Calculated properties

## Al solute at the Σ13 (431)/[-111] symmetrical tilt grain boundary of bcc Mo, substituted for Mo where the boundary is most open, one solute atom per 1.01 nm² of grain boundary
DFT (r2SCAN) results
remark: this method missed its lab check
segregation energy from a substitutional site in bulk Mo (negative if bound): 0.04 eV